Task: estimate the DFT-HSE06 result for the (001) surface of Y2SiSe (I41/amd) (8.6 Å film).
Answer: density of states within about 0.2 eV of the Fermi level 0.073 states/eV per atom

Task: estimate the HSEsol result for a (110) film of MgTiCuIn (about 11 Å thick, with Ga for the outermost In).
Answer: density of states within about 0.2 eV of the Fermi level 0.365 states/eV per atom, spin polarisation near the Fermi level 8.46 % and largest spin moment on one atom 1.048 μB

Task: estimate the DFT-PBEsol result for the (100) facet of V2CoNi2Si4 (#107) (t_film = 7.5 Å).
Answer: density of states within about 0.2 eV of the Fermi level 0.663 states/eV per atom, spin polarisation near the Fermi level 6.93 % and largest spin moment on one atom 1.583 μB

Q: What does DFT-r2SCAN give for the (110) facet of Heusler ZrNi2Ga (#225) (t_film = 4.3 Å)?
A: The density of states within about 0.2 eV of the Fermi level is 0.934 states/eV per atom.

Q: What does SOGGA give for the (110) facet of NiAu4Zn3 (#123) (t_film = 6.6 Å) (remark: doubtful)?
A: The density of states within about 0.2 eV of the Fermi level is 0.561 states/eV per atom.

Q: What does DFT-HSE06 give for La2Ir2Pt2P3 (#119)?
A: The density of states within about 0.2 eV of the Fermi level is 0.253 states/eV per atom.

Q: What does DFT-r2SCAN give for the (101) surface of Pd2AgCu3 (P4/mmm) (5.7 Å film)?
A: The density of states within about 0.2 eV of the Fermi level is 0.317 states/eV per atom.

Q: What does TASK give for the (010) facet of Mg2Y3Au3In (#38) (t_film = 13.0 Å)?
A: The density of states within about 0.2 eV of the Fermi level is 0.763 states/eV per atom.

Task: estimate the DFT-PBEsol result for the (100) facet of Fe2Pd8Al (#12) (t_film = 6.6 Å).
Answer: density of states within about 0.2 eV of the Fermi level 0.733 states/eV per atom, spin polarisation near the Fermi level -38.49 % and largest spin moment on one atom 3.347 μB

Q: What does DFT-PBEsol give for the (100) facet of AgSnBi (#107) (t_film = 5.0 Å) (remark: doubtful)?
A: The density of states within about 0.2 eV of the Fermi level is 0.393 states/eV per atom.

Task: estimate the DFT-PBEsol result for the (110) surface of SmTl (Pm-3m) (13.7 Å film).
Answer: density of states within about 0.2 eV of the Fermi level 5.231 states/eV per atom, spin polarisation near the Fermi level 88.18 % and largest spin moment on one atom 5.810 μB

Task: estimate the HSEsol result for Mo4Rh5Zn (P4/mmm).
Answer: density of states within about 0.2 eV of the Fermi level 0.419 states/eV per atom

Task: estimate the DFT-PBEsol result for the (100) facet of AuCu (#141) (t_film = 11.3 Å) (remark: doubtful).
Answer: density of states within about 0.2 eV of the Fermi level 0.361 states/eV per atom

Q: What does DFT-r2SCAN give for NiCuAl (#63)?
A: The density of states within about 0.2 eV of the Fermi level is 0.280 states/eV per atom.

Q: What does DFT (LDA) give for ZrTaSi (#129) (remark: doubtful)?
A: The density of states within about 0.2 eV of the Fermi level is 0.402 states/eV per atom.

Task: estimate the DFT-PBEsol result for the (111) facet of body-centered cubic V (t_film = 12.0 Å).
Answer: density of states within about 0.2 eV of the Fermi level 1.624 states/eV per atom

Task: estimate the DFT-PBEsol result for the (111) facet of CrCo3 (#221) (t_film = 6.0 Å) (remark: doubtful).
Answer: density of states within about 0.2 eV of the Fermi level 1.248 states/eV per atom, spin polarisation near the Fermi level -61.60 % and largest spin moment on one atom 2.094 μB

Task: estimate the DFT-r2SCAN result for a (001) surface slab of Hf2Ta3 (film thickness ~9 Å, {433}-oriented with respect to the parent cubic axes, Sc in place of the outermost Hf).
Answer: density of states within about 0.2 eV of the Fermi level 1.059 states/eV per atom

Task: estimate the DFT-HSE06 result for La2Al2Ge (Cmcm).
Answer: density of states within about 0.2 eV of the Fermi level 0.610 states/eV per atom

Q: What does DFT-r2SCAN give for the (110) facet of AuCu3 (#47) (t_film = 4.3 Å) (remark: doubtful)?
A: The density of states within about 0.2 eV of the Fermi level is 0.388 states/eV per atom.

Task: estimate the rev-vdW-DF2 result for the (110) facet of Y4AgZn (#123) (t_film = 10.0 Å).
Answer: density of states within about 0.2 eV of the Fermi level 1.412 states/eV per atom

Task: estimate the DFT-r2SCAN result for the (110) facet of CoCr2Te4 (#12) (t_film = 11.2 Å).
Answer: density of states within about 0.2 eV of the Fermi level 0.429 states/eV per atom, spin polarisation near the Fermi level 37.06 % and largest spin moment on one atom 3.521 μB

Task: estimate the DFT-r2SCAN result for the (001) facet of La5Ga2 (#15) (t_film = 13.0 Å).
Answer: density of states within about 0.2 eV of the Fermi level 1.147 states/eV per atom

Task: estimate the SOGGA result for the (100) facet of BaAuAl2Ge (#107) (t_film = 8.9 Å) (remark: doubtful).
Answer: density of states within about 0.2 eV of the Fermi level 0.541 states/eV per atom